{"formula": "GeB31CN31", "sg": "R3m", "xc": "r2SCAN", "formation enthalpy [eV per atom]": -1.20}
{"formula": "GaHfTe", "sg": "P4/nmm", "xc": "PBEsol", "total magnetic moment per atom [μB per atom]": 0.00}
{"formula": "(20-21)-oriented WRu3 surface", "sg": "P6_3/mmc", "xc": "r2SCAN", "surface energy per unit area [J/m2]": 3.00}
{"formula": "Zn4Ga4Ti4Sn5SiO30", "sg": "Amm2", "xc": "r2SCANh", "total magnetic moment per atom [μB per atom]": 0.00}